Computed values

Within r2SCAN, MgPtPb (space group F4̄3m, no. 216) is found to have a density of 10.61 g/cm3, a signed distance to the hull of all other phases (positive above) of 80 meV/atom, a cohesive energy of 3.93 eV atom⁻¹ and a density of states at the Fermi level of 0.42 per eV per atom.
Ca₂CuSi₃ (space group Imm2, no. 44) was studied in r2SCAN, where its density equals 3.20 g/cm3, its signed distance to the hull of all other phases (positive above) equals 98 meV/atom, its cohesive energy equals 4.15 eV atom⁻¹ and its density of states at the Fermi level equals 0.46 per eV per atom.
niobium indium carbide MAX phase was studied in r²SCAN+rVV10, where its density equals 8.28 g/cm3, its signed distance to the hull of all other phases (positive above) equals -49 meV/atom, its cohesive energy equals 6.52 eV atom⁻¹ and its density of states at the Fermi level equals 0.42 per eV per atom. In the lab, it shows a density of 8.3 g/cm³.
Li2CaTeI2 (space group R3m) was studied in r²SCAN+rVV10, where its density equals 3.73 g/cm3, its signed distance to the hull of all other phases (positive above) equals 32 meV/atom and its cohesive energy equals 3.33 eV atom⁻¹.
Within r2SCAN, Nb₃As₂Se₅ (space group I4mm, no. 107) is found to have a density of 7.12 g/cm3, a signed distance to the hull of all other phases (positive above) of 62 meV/atom and a cohesive energy of 4.55 eV atom⁻¹.
LiSm3SiS7 (space group P63) was studied in r²SCAN+rVV10, where its density equals 4.78 g/cm3 and its signed distance to the hull of all other phases (positive above) equals -42 meV/atom. Experiment gives LiSm3SiS7 (P63) a density of 4.8 g/cm³ (hexagonal, calculated from lattice parameters).
Within r2SCAN, Ca₂Ni₂GaC (space group Immm, no. 71) is found to have a density of 4.34 g/cm3, a signed distance to the hull of all other phases (positive above) of -9 meV/atom, a cohesive energy of 4.35 eV atom⁻¹ and a density of states at the Fermi level of 0.41 per eV per atom.
Within r²SCAN+rVV10, La₂Os₂I (space group R3̄m, no. 166) is found to have a density of 9.15 g/cm3, a signed distance to the hull of all other phases (positive above) of -42 meV/atom, a cohesive energy of 6.09 eV atom⁻¹ and a density of states at the Fermi level of 0.90 per eV per atom.
Ba₂Ga₂I (space group P6₃/mmc, no. 194) was studied in r²SCAN+rVV10, where its density equals 5.30 g/cm3, its signed distance to the hull of all other phases (positive above) equals -77 meV/atom, its cohesive energy equals 3.48 eV atom⁻¹ and its density of states at the Fermi level equals 0.36 per eV per atom.
Within r2SCAN, Ca6SnN2Se (space group P4/mmm) is found to have a density of 3.45 g/cm3, a signed distance to the hull of all other phases (positive above) of 7 meV/atom and a cohesive energy of 4.03 eV atom⁻¹.
BiThN (space group P4/nmm) was studied in r2SCAN, where its density equals 10.16 g/cm3, its signed distance to the hull of all other phases (positive above) equals 73 meV/atom, its cohesive energy equals 5.70 eV atom⁻¹ and its density of states at the Fermi level equals 0.20 per eV per atom.
LuCuTe₂ (space group P2/m, no. 10) was studied in r²SCAN+rVV10, where its density equals 7.71 g/cm3, its signed distance to the hull of all other phases (positive above) equals 34 meV/atom and its cohesive energy equals 4.39 eV atom⁻¹.